Simulation summary

| compound | system | method | remark | result |
|---|---|---|---|---|
| an O vacancy near the interface of HfO2/SiO2 on Si(001) | 1.8 Å into the amorphous HfO2 from interface 3, the second interface of SiO2 with HfO2, at a site bonded to 3 Hf, Fermi level at the VBM of Si, against O2 molecules | DFT-r2SCAN | one site in one model; a lower structure may be missing; not checked against measurements | formation energy (q = +2) 5.25 eV |
| extra In atom at an interstitial site near the amorphous Al₂O₃/amorphous InGaZn₄O₇ interface | 0.7 Å into the amorphous InGaZn4O7 from interface 2, bonded to 5 O at charge +3, bonded to 5 O at charge +1, Fermi level at the VBM of amorphous InGaZn4O7, against tetragonal In | HISS | one site in one model; includes a wider rearrangement of the stack; the defect moves or rebonds away from this site; a hybrid's energy for a metal is a doubtful reference; not checked against measurements | formation energy (q = +2) -4.84 eV; formation energy (q = +1) -1.71 eV |
| interstitial O near SiO₂ on Si-strained Si₀.₇₅Ge₀.₂₅(001) | 0.8 Å into the Si0.75Ge0.25 from interface 2, bonded to 2 Si at charge 0, bonded to 2 Si at charge -2, Fermi level at the VBM of Si0.75Ge0.25, against O2 molecules | DFT-r2SCAN | one site in one model; its rebonding leaves an atom further out short of a bond; not checked against measurements | formation energy (q = -1) -0.11 eV; formation energy (q = -2) -0.04 eV |
| CF₂C(O)O adsorbate on Ir(100) | - | rev-vdW-DF2 | this method missed its lab check | formation energy relative to H₂O(g), CH₄(g), HF(g) and H₂(g) 3.62 eV |
| SiH2I adsorbed on Co/Si-terminated CoSi(100) precovered with 5.1 I per nm² | 1.17 nm² cell | optB88-vdW//rev-vdW-DF2 | the same calculation in rev-vdW-DF2 missed its lab check on clean surfaces; the search may have missed a lower arrangement of the layer | E_form (ref. SiH₄(g), HI(g), H₂(g)) -0.44 eV; shift in adsorption energy vs. the clean surface (positive if weaker) 2.10 eV |
| extra H atom at an interstitial site near the amorphous HfO₂/amorphous Al₂O₃ interface | d = 1.1 Å into a-Al₂O₃ from interface 1, configuration 1 O at q = +1 and 1 Al + 1 Hf at q = -1, EF − EV(a-HfO₂) = 0, H₂-molecule chemical potential | DFT-r2SCAN | one site in one model; its depth differs with its charge; not checked against measurements | formation energy (q = +1) -2.35 eV |
| cyclo[CH2CH2CHCHCH2CHCHCH] adsorbed on Al/Cu-terminated η2-CuAl(001) (axes b < c < a) | - | RPBE//rev-vdW-DF2 | the same calculation in rev-vdW-DF2 missed its lab check | formation energy referenced to gas-phase CH₄ and H₂ 9.72 eV |
| CH2CCH adsorbed on Al/Cu-terminated θ-CuAl2(101) | - | optB88-vdW//rev-vdW-DF2 | the same calculation in rev-vdW-DF2 missed its lab check | formation energy referenced to gas-phase CH₄ and H₂ 3.49 eV |